{"compound": "I-42d AgAlTe2(110) on F-43m CdSe(110)", "method": "r2SCAN+rVV10", "interfacial work of separation [J/m²]": 0.867, "shortest film–substrate distance [angstrom]": 2.42, "interface dipole (ID) [eV]": -0.00177}
{"compound": "cubic RbF (100)/cubic BaO (100) stack", "method": "r2SCAN+rVV10", "interfacial work of separation [J/m²]": 0.695, "shortest film–substrate distance [angstrom]": 2.80, "interface dipole (ID) [eV]": -0.726}
{"compound": "cubic CaO (100)/tetragonal BiOF (001) stack", "method": "r2SCAN+rVV10", "interfacial work of separation [J/m²]": 0.624, "shortest film–substrate distance [angstrom]": 2.34, "interface dipole (ID) [eV]": -1.23}
{"compound": "rhombohedral Sb₂TeSe₂ (0001)/cubic BaSnO₃ (100) stack", "method": "r2SCAN+rVV10", "interfacial work of separation [J/m²]": 0.444, "shortest film–substrate distance [angstrom]": 3.12}